Computed values

r2SCANh predicts that SnC (tin carbide) (R3m, #160) has a calculated band gap of 1.54 eV.
HSEsol gives Nb$_3$W$_6$Mo$_2$ (C2/m, #12) a calculated band gap of 0.00 eV.
rSCAN predicts that LiMgFeO$_3$ (Imm2, #44) has a calculated band gap of 1.41 eV.
HSE06 hybrid DFT predicts that Mo$_3$WO$_{12}$ (Cm, #8) (+3% biaxial strain in (001), no Poisson relaxation) has a calculated band gap of 3.39 eV.